interstitial O at the asymmetric 52.2° grain boundary (3 -4 0)/(2 -11 10) (Σ75) in bcc Mo, site ranked 58 of 142 from the most stable by a learned potential, 0.67 solute atoms per nm² by PBEsol + Landauer transport (remark: the same calculation in r2SCAN missed its lab check on pure metals' clean boundaries; it moved off that site as it relaxed) -> RA_doped − RA_clean 0.019 fΩ m², AR 0.925 fΩ m², mean probability of electron backscattering into the (3 -4 0) grain for incidence from that grain 53.3 %, mean probability of electron backscattering into the (2 -11 10) grain for incidence from that grain 52.6 %, Landauer G/A 0.5723 ×10¹⁵ S/m²